Within HSE06, BaCu2GaGe [I-4m2] is found to have a density of states within about 0.2 eV of the Fermi level of 0.420 states/eV per atom. C40 tantalum digermanide (shear strain of +1.5% between the [0001] and [1$\bar{1}$00] directions) was studied in PBEsol, where its density of states within about 0.2 eV of the Fermi level equals 0.371 states/eV per atom, its energy relative to the unstrained cell equals 1.190 meV/atom and its shear stress equals 1.606 GPa. Within BLYP, Zr$_4$PtZn [No. 65] is found to have a density of states within about 0.2 eV of the Fermi level of 0.703 states/eV per atom. Within r2SCAN, AgPt [No. 129] (using the RuPt cell parameters) is found to have a density of states within about 0.2 eV of the Fermi level of 0.702 states/eV per atom and a mean Fermi velocity of 4.959 10⁵ m/s. Within HSE06, Mo$_2$Al$_3$ [No. 43] is found to have a density of states within about 0.2 eV of the Fermi level of 0.446 states/eV per atom. Ta2MoWC2 [P3m1] was studied in LDA, where its density of states within about 0.2 eV of the Fermi level equals 0.383 states/eV per atom. Within optB88-vdW, ScTiRe$_4$ [No. 216] is found to have a density of states within about 0.2 eV of the Fermi level of 1.041 states/eV per atom. Nb$_4$W [No. 87] was studied in HSE06, where its density of states within about 0.2 eV of the Fermi level equals 0.949 states/eV per atom. CrB-type calcium monosilicide [No. 63] (uniaxial [100] strain of -1%) was studied in LDA, where its density of states within about 0.2 eV of the Fermi level equals 0.483 states/eV per atom, its mean Fermi velocity equals 3.781 10⁵ m/s, its energy relative to the unstrained cell equals 0.639 meV/atom and its uniaxial stress, positive in tension equals -0.901 GPa. AlB$_3$P$_2$As$_2$ [No. 156] (biaxially strained by +1% in the (0001) plane) was studied in MN15-L, where its density of states within about 0.2 eV of the Fermi level equals 0.073 states/eV per atom. Zr2V3Ir [R-3m] was studied in HSE06, where its density of states within about 0.2 eV of the Fermi level equals 0.287 states/eV per atom. Within r2SCAN, Hf$_2$CO [No. 129] (using the Hf$_2$CN cell parameters) is found to have a density of states within about 0.2 eV of the Fermi level of 0.315 states/eV per atom.